compound & system & functional & remark & minimum Hirshfeld atomic spin population ρ_s(Cl) & maximum Hirshfeld spin population on a single Cl atom \\
\hline
gaseous Ge(CH2SiMe3)Cl3⁺ & doublet, cation of: trichloro(trimethylsilylmethyl)germane & ωB97X-D3(BJ) & - & 0.00 & 0.01 \\
gaseous NFCl2⁻ & doublet, in loosely held pieces, anion of: dichlorofluoroamine & ωB97X-D3(BJ) & - & 0.10 & 0.12 \\
gaseous Ta(NEt)Cl3⁻ & doublet, anion of: trichloro(ethylimido)tantalum & ωB97X-D3(BJ) & - & 0.02 & 0.08 \\
gaseous WFCl4 & name: tetrachlorofluorotungsten & ωB97X-D3(BJ) & - & 0.05 & 0.09 \\
gaseous [(ZnCl2)2]⁺ & doublet, cation of: zinc dichloride dimer & ωB97X-D3(BJ) & - & 0.00 & 0.96 \\
gaseous As(SiMe3)Cl2⁻ & doublet, anion of: dichloro(trimethylsilyl)arsine & ωB97X-D3(BJ) & - & 0.07 & 0.08 \\
gaseous Mo(iPr)Cl5⁻ & doublet, anion of: pentachloro(isopropyl)molybdenum & ωB97X-D3(BJ) & - & 0.00 & 0.06 \\
gaseous WOCl4(AsH3)⁺ & doublet, in loosely held pieces, cation of: (arsine)tetrachlorooxotungsten & ωB97X-D3(BJ) & DFT may falsely share the charge between the ion's pieces & 0.01 & 0.23 \\
gaseous MoHCl4 & name: tetrachlorohydridomolybdenum & ωB97X-D3(BJ) & - & 0.06 & 0.07 \\
gaseous Nb(NtBu)Cl3⁺ & doublet, cation of: (tert-butylimido)trichloroniobium & ωB97X-D3(BJ) & - & 0.02 & 0.08 \\
gaseous Nb(SiH3)Cl4⁻ & doublet, anion of: tetrachloro(silyl)niobium & ωB97X-D3(BJ) & - & 0.01 & 0.08 \\
gaseous Zr(CF3)Cl3⁻ & doublet, anion of: trichloro(trifluoromethyl)zirconium & ωB97X-D3(BJ) & - & 0.03 & 0.04 \\
gaseous TaMeCl4⁻ & doublet, anion of: tetrachloro(methyl)tantalum & ωB97X-D3(BJ) & - & 0.00 & 0.07 \\
gaseous WFCl5⁺ & doublet, cation of: pentachlorofluorotungsten & ωB97X-D3(BJ) & - & 0.00 & 0.50 \\